Calculated properties

Calculations on AuInTe2 (No. 1) (+0.8% biaxial strain in the (001) plane) with HSE06 hybrid DFT yield a calculated E_g^dir of 1.635 eV, an elastic strain energy of 0.696 meV/atom and an average in-plane normal stress (+ tensile, − compressive) of 0.411 GPa.
With r2SCAN meta-GGA, we obtain for BeCd4S4Se (No. 160) a cell volume per atom of 24 Å^3/atom.
Calculations on Cs3KPt2H4 (P-4m2) with WC (remark: doubtful) yield a hole effective mass m_h* harmonically averaged over directions of 3.784 m_e.
Calculations on Co2CuPt6W3 (No. 65) with optB88-vdW yield a net magnetization of 0.4 μB/atom.
Calculations on MgO4Rb2Si (No. 121) with DFT (PBEsol) yield a cell volume per atom of 16 Å^3/atom.
With r2SCAN meta-GGA, we obtain for BaEu4Li (P4/mmm) a net magnetization of 5.3 μB/atom.
With HSE06 hybrid DFT, we obtain for CdCu2S2Se2Si (No. 42) a ΔH_f of -0.6 eV/atom.
Calculations on ordered Si0.5Ge0.5 (No. 187) with RPA@r²SCAN yield a ΔE relative to the ZB phase of 16.11 meV/atom.
Calculations on B2MgSSe3 (No. 8) with r2SCAN meta-GGA yield a mass density of 3.762 g/cm³, an average nearest-neighbor distance of 2.080 angstrom, a cell parameter a of 10.02 angstrom, a lattice constant b of 5.447 angstrom, a unit-cell edge length c of 7.042 angstrom and an angle between the a and c axes of the conventional cell of 133.7 degrees.
Calculations on WMoPt2 (Pmmm) with optPBE-vdW yield a frequency of the lowest Γ-point optical mode (negative values denote imaginary frequencies) of 91.71 cm-1.
Calculations on ordered Ta0.75Nb0.25W0.5Mo0.5 (No. 107) with DFT (PBEsol) yield a cell volume per atom of 16 Å^3/atom.
With AM05, we obtain for Al3PtTiW (No. 38) (remark: doubtful: it includes the strain energy of another functional's geometry) a ΔH_f of -0.5 eV/atom.
Calculations on AuGeLaY (No. 38) with DFT (PBEsol) yield a frequency of the lowest Γ-point optical mode (negative values denote imaginary frequencies) of 72.03 cm-1, an electron-phonon coupling constant λ of 0.458 and an electronic mean free path at room temperature of 3.551 nm.
With r2SCAN meta-GGA, we obtain for Nb2Cr3Mo (R-3m) (+0.5% biaxial strain in the (0001) plane) a cell volume per atom of 15 Å^3/atom.
With DFT (PBEsol), we obtain for BaGaPdSr (No. 160) a bulk modulus of 20 GPa.
Calculations on NiTa2W (No. 123) with EAM (force field) yield a frequency of the lowest Γ-point optical mode (negative values denote imaginary frequencies) of 104.1 cm-1.
Calculations on BiLuO4 (No. 15) with revPBE0+SOC (remark: doubtful) yield a cell volume per atom of 13 Å^3/atom.
With r²SCAN+D3(BJ), we obtain for ordered In0.75Ga0.25Se0.75S0.25 (No. 160) (at 1 GPa) a frequency of the lowest Γ-point optical mode (negative values denote imaginary frequencies) of 22.01 cm-1.
Calculations on ZrSn3S6Se2 (R-3m) with GW (G0W0 from r²SCAN) yield a calculated E_g^dir of 1.552 eV.
Calculations on half-Heusler GeIrTa with mBJ yield a hole effective mass m_h* harmonically averaged over directions of 0.668 m_e.
Calculations on Y6Pd2LiZn3 (I4mm) (on the lattice of Y6Pd2LiAg3) with HSE06 hybrid DFT yield a calculated bandgap of 0.0 eV.
With DFT (PBEsol), we obtain for MoPd4 (R-3m) (+1.5% biaxial strain in the (0001) plane, other dimensions held) a frequency of the lowest Γ-point optical mode (negative values denote imaginary frequencies) of 56.49 cm-1.
With HSE06 hybrid DFT, we obtain for MgHf2B6 (P6/mmm) a ΔH_f of -0.7 eV/atom.
With HSE06 hybrid DFT, we obtain for ORb (No. 71) a cell volume per atom of 23 Å^3/atom.